Computed values

With r²SCAN, we obtain for sphalerite-structure Al₀.₈₃Sc₀.₁₇N:Gd (16.7 at.% of cations) (fully relaxed Al₃₂Sc₈Gd₈N₄₈ supercell, one special quasi-random structure) (remark: not checked against measurements) a total energy difference with respect to the wurtzite phase of 97.8 meV per formula unit. Calculations on In-substituted Al₀.₆₇Sc₀.₃₃N in the layered hexagonal phase, kept flat, with In at 4.17% cation-site occupancy (fully relaxed Al₃₀Sc₁₆In₂N₄₈ supercell, one special quasi-random structure) with DFT-LDA (remark: not checked against measurements) yield a total energy difference with respect to the wurtzite phase of 47.3 meV per formula unit. With GGA-PBEsol, we obtain for layered hexagonal (held flat) AlN with Sc on 25% of the cation sites (stress-free, one quasi-random Al36Sc12N48 cell) (remark: not checked against measurements) a total energy difference with respect to the wurtzite phase of 74.8 meV per formula unit. Calculations on rock salt Al0.67Sc0.33N with Mg on 2.08% of the cation sites and O on 2.08% of the anion sites (stress-free, one quasi-random Al31Sc16MgN47O cell) with HSE06 on r2SCAN+rVV10 geometries (remark: the same calculation in r2SCAN+rVV10 missed its lab check) yield a total energy difference with respect to the wurtzite phase of 103.1 meV per formula unit. Calculations on rock salt AlN with In on 25% of the cation sites (stress-free, one quasi-random Al36In12N48 cell) with GGA-PBEsol (remark: the same calculation in r2SCAN+rVV10 missed its lab check) yield a total energy difference with respect to the wurtzite phase of 395.8 meV per formula unit. Calculations on ZB Al₀.₇₅Sc₀.₂₅N containing 8.33% zinc and 8.33% silicon (cation basis) (fully relaxed Al₂₈Sc₁₂Si₄Zn₄N₄₈ supercell, one special quasi-random structure) with r²SCAN (remark: not checked against measurements) yield a total energy difference with respect to the wurtzite phase of 94.7 meV per formula unit. With DFT-LDA, we obtain for ZB Al₀.₇₅Sc₀.₂₅N:Mg,O (2.08% of cations replaced by Mg, 2.08% of anions by O) (fully relaxed Al₃₅Sc₁₂MgN₄₇O supercell, one special quasi-random structure) (remark: not checked against measurements) a total energy difference with respect to the wurtzite phase of 99.2 meV per formula unit. Calculations on Hf-doped rocksalt GaN with Hf on 12.5% of cation sites and charge-compensating cation vacancies on 4.17% (fully relaxed Ga₄₀Hf₆N₄₈ supercell, one special quasi-random structure) with r²SCAN (remark: the same calculation in r2SCAN+rVV10 missed its lab check) yield a total energy difference with respect to the wurtzite phase of 630.2 meV per formula unit. With r²SCAN, we obtain for rock salt AlN with Zn on 12.5% of the cation sites and Si on 12.5% of the cation sites (stress-free, one quasi-random Al36Zn6Si6N48 cell) (remark: the same calculation in r2SCAN+rVV10 missed its lab check) a total energy difference with respect to the wurtzite phase of 472.1 meV per formula unit. With DFT-LDA, we obtain for zinc blende ZnO with Li on 8.33% of the cation sites and Ga on 8.33% of the cation sites (stress-free, one quasi-random Zn40Li4Ga4O48 cell) (remark: not checked against measurements) a total energy difference with respect to the wurtzite phase of -3.3 meV per formula unit. With r²SCAN, we obtain for layered hexagonal (held flat) GaN with Y on 4.17% of the cation sites (stress-free, one quasi-random Ga46Y2N48 cell) (remark: not checked against measurements) a total energy difference with respect to the wurtzite phase of 460.6 meV per formula unit. Calculations on AlN in the NaCl (B1) structure containing 25% zinc and 12.5% tantalum on the metal sites (fully relaxed Al₃₀Zn₁₂Ta₆N₄₈ supercell, one special quasi-random structure) with DFT-LDA (remark: the same calculation in r2SCAN+rVV10 missed its lab check) yield a total energy difference with respect to the wurtzite phase of 232.0 meV per formula unit.